Computed values

Mo4TiNb (P3m1, no. 156)
functional: PBEsol
shear modulus (Hill average): 82.63 GPa
Young's modulus (Hill average): 221.7 GPa
elastic constant C11: 331.1 GPa
elastic constant C12: 175.6 GPa
elastic constant C13: 189.5 GPa
elastic constant C33: 330.5 GPa

KRuF6 (P312)
functional: PBEsol
shear modulus (Hill average): 3.61 GPa
Young's modulus (Hill average): 9.79 GPa
elastic constant C11: 12.86 GPa
elastic constant C12: 8.40 GPa
elastic constant C13: 11.54 GPa
elastic constant C33: 22.39 GPa

ordered GeSe0.5Te0.5 (R3m, no. 160)
functional: LDA
shear modulus (Hill average): 18.58 GPa
Young's modulus (Hill average): 48.88 GPa
elastic constant C11: 85.07 GPa
elastic constant C12: 35.17 GPa
elastic constant C13: 27.01 GPa

Hg5CdS2Se4 (P1, no. 1)
functional: Stillinger-Weber (force field)
shear modulus (Hill average): 22.47 GPa
Young's modulus (Hill average): 59.51 GPa
highest zone-centre vibration of the computed cell: 344.5 cm⁻¹
energy of mixing from Cd3SSe2 and Hg3SSe2 in the Cc structure: 0.935 meV/atom
Poisson's ratio (Hill average): 0.324
longitudinal speed of sound in a polycrystal: 3.357 km/s

ordered AgInS1.5Se0.5 (C2, no. 5)
functional: PET-MAD-S 1.6 (machine-learned potential)
shear modulus (Hill average): 9.98 GPa
Young's modulus (Hill average): 28.08 GPa
Poisson's ratio (Hill average): 0.407
longitudinal speed of sound in a polycrystal: 3.538 km/s
transverse speed of sound in a polycrystal: 1.401 km/s
elastic Debye temperature: 160.9 K

Mg4NaSb3 (R-3m, no. 166)
functional: PET-MAD-S 1.6+D3(BJ) (machine-learned potential)
shear modulus (Hill average): 23.28 GPa
Young's modulus (Hill average): 56.33 GPa
elastic constant C11: 73.46 GPa
elastic constant C12: 26.84 GPa
elastic constant C13: 11.34 GPa
elastic constant C33: 53.16 GPa

Pt6ZnGa (Cmmm)
functional: PET-OMat-S (machine-learned potential)
shear modulus (Hill average): 23.58 GPa
Young's modulus (Hill average): 68.09 GPa
highest zone-centre vibration of the computed cell: 184.2 cm⁻¹
Poisson's ratio (Hill average): 0.444
longitudinal speed of sound in a polycrystal: 3.639 km/s
transverse speed of sound in a polycrystal: 1.156 km/s

ordered Hf1.5Ti0.5Zr2N (Fmmm, no. 69)
functional: PET-MAD-S 1.6 (machine-learned potential)
shear modulus (Hill average): 59.89 GPa
Young's modulus (Hill average): 155.3 GPa
highest zone-centre vibration of the computed cell: 556.7 cm⁻¹
energy of mixing from Hf2Zr2N and Ti2Zr2N in the P4/mmm structure: 0.320 meV/atom
Poisson's ratio (Hill average): 0.297
longitudinal speed of sound in a polycrystal: 4.780 km/s

W3Ta2Ti (P4/mmm, no. 123)
functional: EAM (force field)
shear modulus (Hill average): 100.9 GPa
Young's modulus (Hill average): 263.7 GPa
elastic constant C11: 332.0 GPa
elastic constant C12: 177.4 GPa
elastic constant C13: 174.8 GPa
elastic constant C33: 325.3 GPa

ordered NaMgP0.5As0.5 (P4mm, no. 99)
functional: PET-OMAD-S (machine-learned potential)
shear modulus (Hill average): 20.34 GPa
Young's modulus (Hill average): 51.20 GPa
elastic constant C11: 77.32 GPa
elastic constant C12: 9.16 GPa
elastic constant C13: 19.97 GPa
elastic constant C33: 65.62 GPa

B2NP (P-4m2)
functional: PET-OMat-S (machine-learned potential)
shear modulus (Hill average): 194.6 GPa
Young's modulus (Hill average): 453.1 GPa
elastic constant C11: 470.8 GPa
elastic constant C12: 65.18 GPa
elastic constant C13: 118.4 GPa
elastic constant C33: 480.4 GPa

CoTiGe2Si2 (R3m, no. 160)
functional: SevenNet-l3i5 (machine-learned potential)
shear modulus (Hill average): 30.87 GPa
Young's modulus (Hill average): 84.39 GPa
elastic constant C11: 135.4 GPa
elastic constant C12: 99.54 GPa
elastic constant C13: 81.60 GPa
elastic constant C33: 154.3 GPa